First-principles data

We ran rev-vdW-DF2 on C substituting for one Al atom at a depth of 5.7 Å in Al-terminated NiAl(100) (optimized geometry has C off its nominal site) (remark: a host atom moved far off its site; metastable, as a structure with a displaced host atom lies lower) and found that its h_C above the clean-surface top atomic plane is -6.59 Å, its shift of C from its lattice site is 0.86 Å, its shortest C–Ni distance is 1.82 Å, its shortest C–Al distance is 2.02 Å, its atoms-in-molecules (AIM) charge of carbon is -1.05 e and its maximum atomic displacement d_max in the host is 1.37 Å.
When atomic C on the Ni-terminated δ-Ni2Si(100) surface (axis order b < a < c, 1.9 nm⁻² of C, ground-state site) is calculated with rev-vdW-DF2, the h_C above the clean-surface top atomic plane is 0.42 Å, the shortest C–Ni distance is 1.80 Å, the shortest C–Si distance is 2.01 Å and the atoms-in-molecules (AIM) charge of carbon is -0.91 e.